{"formula": "CdAlAsSe", "sg": "No. 160", "xc": "mBEEF", "formation energy from the elements [eV per atom]": -0.65}
{"formula": "NbNiSn", "sg": "No. 216", "xc": "PBEsol", "formation energy from the elements [eV per atom]": -0.21}
{"formula": "NaKAuP", "sg": "No. 40", "xc": "BEEF-vdW", "formation energy from the elements [eV per atom]": -0.46}
{"formula": "PdSO₄", "sg": "No. 15", "xc": "PBEsol", "formation energy from the elements [eV per atom]": -1.03}
{"formula": "Hf4GaPbAs6", "sg": "I-42m", "xc": "r2SCAN", "formation energy from the elements [eV per atom]": -0.65}
{"formula": "Zn₄AlGa₃P₄O₄", "sg": "No. 1", "xc": "PBEsol", "formation energy from the elements [eV per atom]": -0.91}
{"formula": "KNa2Cu3P2", "sg": "R-3m", "xc": "r2SCAN+rVV10", "formation energy from the elements [eV per atom]": -0.42}
{"formula": "tetragonal VIr", "xc": "rMS-RPBEl", "formation energy from the elements [eV per atom]": -0.56}
{"formula": "CdHg₂ZnTe₂S₂", "sg": "No. 38", "xc": "HSE06", "formation energy from the elements [eV per atom]": -0.42}
{"formula": "Sr2TlInBrCl5", "sg": "P1", "xc": "LDA", "remark": "doubtful: it includes the strain energy of another functional's geometry", "formation energy from the elements [eV per atom]": -1.91}
{"formula": "Zr₃As₄", "sg": "No. 220", "xc": "mBEEF", "formation energy from the elements [eV per atom]": -1.01}
{"formula": "BaSrIrGa", "sg": "No. 160", "xc": "PET-MAD-S 1.6 (machine-learned potential)", "formation energy from the elements [eV per atom]": -0.53}